Formula, Symmetry, Functional, Ba5Ca–Sr5Ca mixing energy (P-62m endmembers as reference) [meV per atom]
orthorhombic CaSr3Ba2, "Amm2, No. 38", BEEF-vdW, 7.050